{"compound": "Ta2TiO7", "space_group": "No. 74", "method": "r2SCAN+rVV10", "mass per unit volume [g/cc]": 6.58, "atomisation energy per atom [eV per atom]": 7.35}
{"compound": "(211)-oriented SnInV4Nb2 surface", "space_group": "No. 123", "method": "DFT (r2SCAN)", "γ_surf [J m-2]": 2.08}
{"compound": "Fe4CoB2P", "space_group": "I4/mcm", "method": "DFT (r2SCAN)", "anisotropy field μ0H_A (self-consistent r2SCAN) [T]": 0.5, "hardness parameter κ from self-consistent r2SCAN calculations": 0.41, "theoretical maximum BH product from self-consistent r2SCAN calculations [kJ/m³]": 366, "magnetic polarization (J = μ_0M) from r2SCAN [T]": 1.44}
{"compound": "MnMgO2", "space_group": "No. 166", "method": "hybrid DFT (HSE06)", "theoretical energy gap [eV]": 3.64}
{"compound": "Nd2Tb4O8(O2)", "space_group": "P21/c", "method": "DFT (r2SCAN)", "remark": "4f levels left out", "theoretical energy gap [eV]": 4.13}
{"compound": "Mg3ScN3", "space_group": "Pnma", "method": "DFT (r2SCAN)", "mean atomic volume [Å^3/atom]": 12.5}
{"compound": "MnIr2Al4", "space_group": "R-3m", "method": "DFT (r2SCAN)", "G [GPa]": 86, "Young's modulus of elasticity [GPa]": 220}
{"compound": "ReCr2C", "space_group": "No. 166", "method": "DFT (r2SCAN)", "compression modulus [GPa]": 272}
{"compound": "In5Cu9", "space_group": "No. 187", "method": "DFT (r2SCAN)", "net spin moment [Bohr magnetons per atom]": 0.00}
{"compound": "Os2Cr2O11", "space_group": "No. 166", "method": "r2SCAN+U+rVV10", "maximum local magnetic moment [Bohr magnetons]": 0.52, "saturation magnetisation μ_0M_s [T]": 0.00, "energy change from FM to the most stable non-FM ordering [meV per magnetic atom]": -46}
{"compound": "SnZnSbAs", "space_group": "No. 160", "method": "r2SCAN+rVV10", "G [GPa]": 21, "Young's modulus of elasticity [GPa]": 56}
{"compound": "Co2La2S5", "space_group": "No. 6", "method": "r2SCAN+rVV10", "mass per unit volume [g/cc]": 4.65, "energy above the lowest-energy combination of other phases [meV atom⁻¹]": 60, "atomisation energy per atom [eV per atom]": 5.33}
{"compound": "Fe4MnSiB2", "space_group": "No. 140", "method": "DFT (r2SCAN)", "mass per unit volume [g/cc]": 6.90, "energy above the lowest-energy combination of other phases [meV atom⁻¹]": 31, "atomisation energy per atom [eV per atom]": 5.15, "total density of states (TDOS) at E_F [per eV per atom]": 0.49}
{"compound": "Sc2Te2Se", "space_group": "No. 12", "method": "r2SCAN+rVV10", "mass per unit volume [g/cc]": 5.15, "energy above the lowest-energy combination of other phases [meV atom⁻¹]": 55, "atomisation energy per atom [eV per atom]": 4.79}
{"compound": "(211)-oriented Ru3TaB surface", "space_group": "No. 221", "method": "DFT (r2SCAN)", "γ_surf [J m-2]": 2.92}
{"compound": "Ti2VCoZnSi", "space_group": "P21/m", "method": "DFT (r2SCAN)", "formation enthalpy [eV per atom]": -0.35}
{"compound": "Y4GaN5", "space_group": "Pmn21", "method": "DFT (r2SCAN)", "mass per unit volume [g/cc]": 6.00, "energy above the lowest-energy combination of other phases [meV atom⁻¹]": 144, "atomisation energy per atom [eV per atom]": 5.88}
{"compound": "MoSc2O6", "space_group": "No. 19", "method": "DFT (r2SCAN)", "mass per unit volume [g/cc]": 4.45, "energy above the lowest-energy combination of other phases [meV atom⁻¹]": 40, "atomisation energy per atom [eV per atom]": 6.48}
{"compound": "Cs2Ag2PaTe4", "space_group": "C222", "method": "r2SCAN+rVV10", "remark": "the magnetic order is undecided", "maximum local magnetic moment [Bohr magnetons]": 0.87, "saturation magnetisation μ_0M_s [T]": 0.00, "energy change from FM to the most stable non-FM ordering [meV per magnetic atom]": 0.0}
{"compound": "1T-cobalt disulfide", "method": "r2SCAN+rVV10", "mass per unit volume [g/cc]": 4.57, "atomisation energy per atom [eV per atom]": 4.08, "total density of states (TDOS) at E_F [per eV per atom]": 0.722, "experiment": "CoS2 (cattierite, Pa-3): density 4.821 g/cm³"}
{"compound": "LiB2C5N", "space_group": "No. 62", "method": "r2SCAN+rVV10, harmonic", "lowest zone-centre optical mode frequency calculated with r2SCAN (negative if imaginary) [cm-1]": 39, "r2SCAN maximum zone-center phonon frequency without the nonanalytic correction [cm-1]": 1541, "r2SCAN minimum phonon frequency ω_min over cell-doubling modes (< 0 if imaginary) [cm-1]": 24, "largest-magnitude imaginary frequency in the r2SCAN phonon spectrum (shown as negative, 0 if none) [cm-1]": 0, "maximum phonon frequency (r2SCAN) [cm-1]": 1559, "avg. phonon freq. (DFT, r2SCAN) [cm-1]": 803}
{"compound": "FeO", "space_group": "I41/acd", "method": "r2SCAN+U", "G [GPa]": 34, "Young's modulus of elasticity [GPa]": 93, "experiment": "FeO (cubic, Fm-3m): shear modulus 46.8 GPa (single crystal, isotropic average, zero-pressure intercept of linear fit below 4.7 GPa, GHz ultrasonic interferometry)"}
{"compound": "Sn3Au2Mn", "space_group": "No. 160", "method": "DFT (r2SCAN)", "mean atomic volume [Å^3/atom]": 23.4}
{"compound": "CrFeLi2O4", "space_group": "No. 119", "method": "r2SCAN+U", "net spin moment [Bohr magnetons per atom]": 0.00}
{"compound": "AlNiO2", "space_group": "No. 21", "method": "r2SCAN+U", "mass per unit volume [g/cc]": 4.01, "energy above the lowest-energy combination of other phases [meV atom⁻¹]": 411}
{"compound": "Mo6TiSe2S6", "space_group": "No. 148", "method": "DFT (r2SCAN)", "compression modulus [GPa]": 78}
{"compound": "MgOs2O6", "space_group": "P321", "system": "element: Os", "method": "PBEsol+U+V", "mean Hubbard parameter U from linear-response calculations [eV]": 4.75, "mean extended Hubbard parameter V for metal–ligand pairs (linear response) [eV]": 1.30, "d-orbital contribution to the valence band maximum from PBEsol+U+V [%]": 28}
{"compound": "Li2Mn2GaTe5", "space_group": "C2", "system": "(10-1) surface", "method": "DFT (r2SCAN)", "electron work function [eV]": 4.83}
{"compound": "SnMnO4", "space_group": "No. 13", "method": "r2SCAN+U+rVV10", "maximum local magnetic moment [Bohr magnetons]": 2.58, "saturation magnetisation μ_0M_s [T]": 0.00, "energy change from FM to the most stable non-FM ordering [meV per magnetic atom]": -2}
{"compound": "CuSrS2O6", "space_group": "No. 14", "method": "DFT (r2SCAN)", "remark": "the magnetic order is undecided", "net spin moment [Bohr magnetons per atom]": 0.10}
{"compound": "V3Mg4O7", "space_group": "No. 148", "method": "r2SCAN+U", "stabilisation energy of spiral magnetic order with respect to the lowest-energy collinear order [meV per magnetic atom]": 6.0, "magnitude of the spin-spiral wave vector q [° per nm]": 308, "pitch length of the magnetic spiral [Å]": 12, "departure from collinearity between the closest mutually rotated neighbouring moments in the spiral [degrees]": 79}
{"compound": "Cu2IrMn3", "space_group": "No. 12", "method": "DFT (r2SCAN)", "maximum local magnetic moment [Bohr magnetons]": 3.70, "saturation magnetisation μ_0M_s [T]": 0.00, "magnitude of the spin polarisation P at the Fermi energy [%]": 0.00, "energy change from FM to the most stable non-FM ordering [meV per magnetic atom]": -270}